Calculated properties

1. Ba2IrO4 (I4/mmm, No. 139), +1% equibiaxial strain in (110), other strain components zero: PET-MAD-S 1.6 (machine-learned potential) strain energy Es 2.539 meV atom⁻¹, mean biaxial stress (tension positive) 2.527 GPa
2. cubic CdSe (F-43m, No. 216), -2% biaxial strain parallel to (110): r2SCAN strain energy Es 5.423 meV atom⁻¹, mean biaxial stress (tension positive) -1.490 GPa
3. Li2O (Fm-3m, No. 225), +0.8% [110] uniaxial strain: PET-OMAD-S (machine-learned potential) strain energy Es 0.228 meV atom⁻¹, axial stress under uniaxial loading (tensile positive) 1.153 GPa
4. Be2CdZn3Te6 (P3m1, No. 156), under +4.5% shear between [1-100] and [11-20]: optPBE-vdW strain energy Es 4.236 meV atom⁻¹, τ_shear 1.049 GPa
5. In3Al2P2Sb3 (R3m, No. 160), +3% [1-100] uniaxial strain: HSEsol strain energy Es 6.215 meV atom⁻¹, axial stress under uniaxial loading (tensile positive) 2.311 GPa
6. MgZrN2 (R-3m, No. 166), +2% equibiaxial strain in (0001), other strain components zero: r2SCAN strain energy Es 14.64 meV atom⁻¹, mean biaxial stress (tension positive) 10.11 GPa
7. scheelite-type YVO4 (I41/a), -2% uniaxial strain along [001]: PET-OMat-S (machine-learned potential) strain energy Es 2.250 meV atom⁻¹, axial stress under uniaxial loading (tensile positive) -3.004 GPa
8. Al4CO4 (Cmc2_1, No. 36), -2% [010] uniaxial strain: PET-MAD-S 1.6 (machine-learned potential) strain energy Es 1.943 meV atom⁻¹, axial stress under uniaxial loading (tensile positive) -2.490 GPa
9. ordered Mg0.75Zn0.25O (P3m1, No. 156), +1.5% equibiaxial strain in (0001), other strain components zero: PET-OMat-S (machine-learned potential) strain energy Es 4.729 meV atom⁻¹, mean biaxial stress (tension positive) 3.986 GPa
10. HgZn3Se2Te2 (R3m), +1% uniaxial strain along [1-100]: MACE-MPA-0 (machine-learned potential) strain energy Es 0.433 meV atom⁻¹, axial stress under uniaxial loading (tensile positive) 0.492 GPa
11. Mg2Hg4Se5S (Cm, No. 8), +0.75% biaxial strain parallel to (100): PBEsol strain energy Es 0.630 meV atom⁻¹, mean biaxial stress (tension positive) 0.497 GPa
12. wurtzite CdS (P6_3mc, No. 186), +2% [0001] uniaxial strain: SCAN strain energy Es 2.108 meV atom⁻¹, axial stress under uniaxial loading (tensile positive) 1.393 GPa
13. Mg2SiO4 (Fd-3m, No. 227), -3.6% biaxial strain parallel to (001): MACE-MPA-0+D3(BJ) (machine-learned potential) strain energy Es 30.33 meV atom⁻¹, mean biaxial stress (tension positive) -15.31 GPa
14. ScGa2Al2N5 (R3m), -0.5% biaxial strain in the (0001) plane: r2SCAN strain energy Es 0.770 meV atom⁻¹, mean biaxial stress (tension positive) -2.150 GPa
15. LiZnPO4 (I-4, No. 82), +1% [100] uniaxial strain: r2SCAN strain energy Es 0.215 meV atom⁻¹, axial stress under uniaxial loading (tensile positive) 0.594 GPa
16. Co2NiGe2 (R3m, No. 160), +0.8% [11-20] uniaxial strain: SevenNet-l3i5 (machine-learned potential) strain energy Es 0.157 meV atom⁻¹, axial stress under uniaxial loading (tensile positive) 0.514 GPa